We ran PBEsol on Ir substituting for Pt in Ca2PtSi [R3m] (1 in 7) and found that its substitutional energy is 0.7 eV. We ran TM on Mo replacing Ta in tantalum iridium silicide TaIrSi [Pnma, #62] (1/8 substitution) (remark: doubtful: it includes the strain energy of another functional's geometry) and found that its substitutional energy is 0.9 eV. We ran r²SCAN+rVV10 on Ni replacing Cr in rubidium magnesium chromium fluoride RbMgCrF6 [P312, #149] (1/6 substitution) (remark: doubtful: the run may have ended in a false, metastable or unconverged electronic or spin state) and found that its substitutional energy is 4.7 eV. When Rh substituting for Ni in PtNiCu2 [I4/mmm] (1 in 8) is calculated with vdW-DF-C09 (remark: doubtful: it includes the strain energy of another functional's geometry), the substitutional energy is 0.5 eV. We ran TM on Te substituting for Sn in rutile SnO2 [P42/mnm] (1 in 8) (remark: doubtful: it includes the strain energy of another functional's geometry) and found that its substitutional energy is 2.9 eV. We ran r2SCAN on Ca replacing In (site 1 of 2) in cubic diindium trioxide (1/16 substitution) and found that its substitutional energy is -0.6 eV. When Ge substituting for As (site 3 of 4) in CoPdAs6 [C2/m] (1 in 24) is calculated with HSE06, the substitutional energy is -0.2 eV. We ran HSE06 on Au substituting for Ag (6-fold site) in Ag4TeO4S [P213] (1 in 16) and found that its substitutional energy is 0.4 eV. When Sn replacing Si in zirconium nickel silicide ZrNi2Si2 [I4/mmm, #139] (1/10 substitution) is calculated with r²SCAN+rVV10+SOC, the substitutional energy is 2.0 eV. When Si substituting for Al in RuNiGaAl [Pmmm] (1 in 8) is calculated with r²SCAN+SOC, the substitutional energy is 0.7 eV. We ran SevenNet-l3i5 (machine-learned potential) on N substituting for O in YCu6O8 [Fm-3m] (1 in 32) and found that its substitutional energy is 3.5 eV. We ran r2SCAN on Al replacing Zn (site 1 of 2) in Cd4Zn2STe5 [P1, #1] (1/6 substitution) and found that its substitutional energy is 1.0 eV. We ran r²SCAN+D3(BJ) on Sb replacing Cu in delafossite copper aluminum dioxide [R-3m, #166] (1/13 substitution) (remark: doubtful: it includes the strain energy of another functional's geometry) and found that its substitutional energy is 1.2 eV. We ran HSE06 on Sr replacing Y (site 2 of 3) in monoclinic yttrium sesquioxide (1/12 substitution) and found that its substitutional energy is 5.0 eV. When Ra replacing Cs in cesium zinc arsenide CsZn4As3 [P4/mmm, #123] (1/4 substitution) is calculated with PBEsol, the substitutional energy is -0.6 eV. We ran r²SCAN+rVV10 on Ag replacing Au in intermetallic Rh3AuZn4 [Pmmm, #47] (1/4 substitution) and found that its substitutional energy is 0.4 eV. We ran r²SCAN+SOC on Sn replacing P in lithium strontium silver phosphide Li2SrAg2P2 [R-3m, #166] (1/8 substitution) and found that its substitutional energy is 1.5 eV. When In substituting for Sn in ScPt9Sn2 [P4/mmm] (1 in 4) is calculated with r²SCAN+SOC (remark: doubtful: it includes the strain energy of another functional's geometry), the substitutional energy is -0.3 eV. We ran SevenNet-l3i5 (machine-learned potential) on Sn replacing Ge (4-fold site) in lanthanum rhodium zinc germanide La2Rh4ZnGe3 [C222, #21] (1/9 substitution) and found that its substitutional energy is 0.1 eV. We ran r²SCAN+D4 on O replacing S in ordered ZnS0.5Se0.25Te0.25 [P-4m2, #115] (1/8 substitution) and found that its substitutional energy is -0.2 eV. We ran r2SCAN on Tl replacing Al (7-fold site) in intermetallic SrZn2Al5 [Immm, #71] (1/20 substitution) and found that its substitutional energy is 0.7 eV. We ran LAK on Pd replacing Ag in calcium silver silicide Ca2AgSi3 [Fmmm, #69] (1/4 substitution) (remark: doubtful: it includes the strain energy of another functional's geometry) and found that its substitutional energy is -1.5 eV. We ran r²SCAN+rVV10 on Ni replacing Ga in wurtzite gallium mononitride (1/18 substitution) and found that its substitutional energy is 3.0 eV. We ran mBEEF on As replacing N (next to 3 Ca, 2 Hf and 1 Zr) in calcium hafnium zirconium nitride Ca3HfZr2N6 [C2/m, #12] (1/18 substitution) (remark: doubtful: it includes the strain energy of another functional's geometry) and found that its substitutional energy is 3.5 eV.